Simulation summary

| Formula | System | Functional | Remark | Result |
|---|---|---|---|---|
| amorphous 1:2:1 indium-gallium-zinc oxide | In atom (bonded to 5 O at 2.05 to 2.29 Å), defect-free, quenched sample 4 | DFT-r2SCAN | such values missed their lab check, which had only other elements; a learned potential made the glass | ¹¹⁵In nuclear quadrupole coupling constant (C_Q) 119 MHz; η (EFG) 0.60 |
| amorphous 4:2:3 indium-gallium-zinc oxide | In atom (bonded to 4 O and 1 H; to 4 O without the defect; 2.18 Å from the defect) at interstitial H (charge -1; as H on metal; nearest metals In at 1.8 Å, In at 2.2 Å, Zn at 2.4 Å, In at 2.5 Å and In at 3.1 Å) | HSE06 on r2SCAN geometries | such values missed their lab check, which had only other elements; a learned potential made the glass; usually not the lowest form at this charge | ¹¹⁵In nuclear quadrupole coupling constant (C_Q) 149 MHz |
| amorphous 5:1:3 indium-gallium-zinc oxide | In atom (neighbours O at 2.11, 2.18, 2.18, 2.27 and 2.38 Å; H at 1.76 Å; nearest metal Zn at 2.98 Å; 1.76 Å from the defect) at interstitial H (charge -1; as H on metal; nearest metals In at 1.8 Å, Ga at 2.0 Å, Ga at 2.6 Å, Zn at 2.8 Å and In at 3.4 Å) | HSE06 on r2SCAN geometries | such values missed their lab check, which had only other elements; a learned potential made the glass; usually not the lowest form at this charge | ¹¹⁵In nuclear quadrupole coupling constant (C_Q) -301 MHz; η (EFG) 0.36 |
| amorphous InGaZnO$_4$ | In atom (bonded to 6 O; 3.64 Å from the defect) at an O vacancy (charge +2; the missing O was bonded to 2 In and 1 Zn; nearest metals In at 1.9 Å, In at 2.3 Å, Zn at 2.4 Å, Ga at 3.4 Å and Ga at 3.5 Å) | LAK on r2SCAN geometries | such values missed their lab check, which had only other elements; a learned potential made the glass; includes a lasting rearrangement of the glass | ¹¹⁵In nuclear quadrupole coupling constant (C_Q) -325 MHz |
| amorphous In-Ga-Zn oxide (In:Ga:Zn = 4:1:1) | In atom (bonded to 5 O; 2.81 Å from the defect) at an O vacancy holding one H (charge +1; as H on metal; the missing O was bonded to 2 In, 1 Ga and 1 Zn; nearest metals Ga at 2.0 Å, Zn at 2.2 Å, In at 2.4 Å, In at 2.6 Å and In at 2.8 Å) | HSE06 on r2SCAN geometries | such values missed their lab check, which had only other elements; a learned potential made the glass | ¹¹⁵In nuclear quadrupole coupling constant (C_Q) 348 MHz |
| amorphous 2:1:1 indium-gallium-zinc oxide | In atom (bonded to 6 O at 2.05 to 2.32 Å), defect-free, quenched sample 4 | LAK on r2SCAN geometries | such values missed their lab check, which had only other elements; a learned potential made the glass | ¹¹⁵In nuclear quadrupole coupling constant (C_Q) 200 MHz |
| amorphous 3:1:2 indium-gallium-zinc oxide | In atom (bonded to 6 O; 3.12 Å from the defect) at interstitial H (charge +1; as a hydroxyl; nearest metals Zn at 2.3 Å, Ga at 2.4 Å, Zn at 2.7 Å, In at 2.8 Å and Ga at 2.9 Å) | HSE06 on r2SCAN geometries | such values missed their lab check, which had only other elements; a learned potential made the glass | ¹¹⁵In nuclear quadrupole coupling constant (C_Q) -297 MHz |
| amorphous In$_2$O$_3$ | In atom (bonded to 5 O at 2.04 to 2.39 Å), defect-free, quenched sample 4 | DFT-r2SCAN | such values missed their lab check, which had only other elements; a learned potential made the glass | ¹¹⁵In nuclear quadrupole coupling constant (C_Q) -304 MHz; η (EFG) 0.22 |
| amorphous 2:1:2 indium-gallium-zinc oxide | In atom (bonded to 6 O; 3.94 Å from the defect) at an O vacancy holding one H (charge +1; as H on metal; the missing O was bonded to 2 Ga and 1 Zn; nearest metals Ga at 1.8 Å, Zn at 2.1 Å, Ga at 2.3 Å, Zn at 2.9 Å and In at 3.2 Å) | DFT-r2SCAN | such values missed their lab check, which had only other elements; a learned potential made the glass; the sign means little, as η is near 1 | ¹¹⁵In nuclear quadrupole coupling constant (C_Q) -202 MHz; η (EFG) 0.90 |
| amorphous In-Ga-Zn oxide (In:Ga:Zn = 5:1:6) | In atom (bonded to 5 O at 2.07 to 2.18 Å), defect-free, quenched sample 4 | DFT-r2SCAN | such values missed their lab check, which had only other elements; a learned potential made the glass | ¹¹⁵In nuclear quadrupole coupling constant (C_Q) 229 MHz; η (EFG) 0.38 |
| amorphous oxide of In and Ga in the atomic ratio 2:1 | In atom (bonded to 6 O; 2.62 Å from the defect) at interstitial H (charge +1; as a hydroxyl; nearest metals In at 2.6 Å, In at 2.6 Å, In at 2.9 Å, In at 3.2 Å and Ga at 3.4 Å) | DFT-r2SCAN | such values missed their lab check, which had only other elements; a learned potential made the glass | ¹¹⁵In nuclear quadrupole coupling constant (C_Q) -129 MHz; η (EFG) 0.75 |
| amorphous 10:1:1 indium-gallium-zinc oxide | In atom (bonded to 5 O at 2.10 to 2.18 Å) (the 2nd highest in coupling of 3 such), defect-free, quenched sample 2 | LAK on r2SCAN geometries | such values missed their lab check, which had only other elements; a learned potential made the glass | ¹¹⁵In nuclear quadrupole coupling constant (C_Q) 174 MHz |